Calculated properties

Within HSE06, monoclinic ordered Ga0.75Al0.125In0.125As0.875Sb0.125 (#8) (uniaxially strained by -1.5% along [001], zero transverse strain) is found to have a calculated min. direct gap of 1.172 eV.
cubic perovskite BaO3V (under uniaxial strain of -3% in the [111] direction) was studied in PBEsol, where its density of states within about 0.2 eV of the Fermi energy equals 0.331 states/eV per atom, its spin polarization near the Fermi level equals 10.09 %, its ΔE vs. the undeformed cell equals 11.85 meV atom⁻¹ and its uniaxial tensile stress (negative in compression) equals -10.48 GPa.
orthorhombic ordered Cd0.6Hg0.4Se (#44) was studied in SevenNet-0+D3(BJ) (machine-learned potential), where its shear modulus (VRH average) equals 10.19 GPa, its Hill Young's modulus EH equals 28.61 GPa, its Poisson's ratio (Hill) equals 0.403, its longitudinal sound velocity vl (polycrystalline) equals 3.121 km/s, its S-wave velocity of the polycrystalline material equals 1.256 km/s and its Debye temperature from elastic constants equals 137.6 K.
orthorhombic O3SnSr (#74) (biaxial ε∥ = +2%, (100) plane) was studied in PBEsol (remark: doubtful), where its hole eff. mass (directional harmonic avg.) equals 1.608 mₑ.
monoclinic ordered In0.5Al0.5S (#8) was studied in PBEsol, where its hole eff. mass (directional harmonic avg.) equals 0.305 mₑ, its shear modulus (VRH average) equals 16.21 GPa, its Hill Young's modulus EH equals 40.00 GPa, its Poisson's ratio (Hill) equals 0.234 and its longitudinal sound velocity vl (polycrystalline) equals 3.575 km/s.
Within optPBE-vdW, monoclinic Al4In2N3Sb3 (#8) (remark: doubtful: it includes the strain energy of another functional's geometry) is found to have a formation enthalpy of -0.40 eV per atom.
Within PBEsol, tetragonal Cl4Cs2I2W (#139) is found to have a V/N of 32.8 Å³ per atom.
Within SevenNet-l3i5 (machine-learned potential), trigonal Nb2Ti3V4 (#164) (remark: doubtful: it relaxed to a cell whose proportions differ from the given one's by over 8%) is found to have a min. optical phonon freq. at Γ (imag. as negative) of 85.37 cm⁻¹.
Within r2SCAN+D3(BJ), rhombohedral S8Sb3V (#166) (at the lattice parameters of VSb3Se8) is found to have a magnetic moment of 0.16 μ_B/atom.
tetragonal ordered BaZr0.5Ti0.5N2 (#99) was studied in M05-2X, where its calculated min. direct gap equals 4.907 eV.
Within r²SCAN, orthorhombic PdSi2Zr2 (#71) (at 4.5 GPa) is found to have a V/N of 16.6 Å³ per atom.
anti-CdI2-type OTi2 (under uniaxial strain of +0.5% in the [0001] direction) was studied in GFN1-xTB (tight binding), where its density of states within about 0.2 eV of the Fermi energy equals 2.351 states/eV per atom, its avg. Fermi velocity vF equals 0.783 10⁵ m/s, its ΔE vs. the undeformed cell equals 0.447 meV atom⁻¹ and its uniaxial tensile stress (negative in compression) equals 1.018 GPa.